DFT results

(110)-oriented Si slab with each top Si atom singly terminated by H, recoil ejection of SiH from the surface, single 10.53 eV recoil event, entire SiH fragment knocked perpendicularly away from the surface, initially held by 3 Si–Si bonds with its Si atom 1.22 Å lower than the highest atom, lateral cell area 1.25 nm², 0 K
functional: r2SCAN molecular dynamics
change in potential energy ΔU at t = 6.55 fs: 0.98 eV
change in potential energy ΔU at t = 13.41 fs: 2.75 eV
change in potential energy ΔU at t = 21.27 fs: 4.57 eV
change in potential energy ΔU at t = 29.22 fs: 5.99 eV
change in potential energy ΔU at t = 42.22 fs: 6.70 eV
change in potential energy ΔU at t = 55.64 fs: 7.33 eV